With r2SCAN meta-GGA, we obtain for Gd₃GaO₆ (Cmc2₁) a mass-specific isochoric heat capacity at 298 K of 0.315 J/g·K.
Calculations on NaAcS₂ (I4₁/amd) with r2SCAN+rVV10 yield a mass-specific isochoric heat capacity at 298 K of 0.302 J/g·K.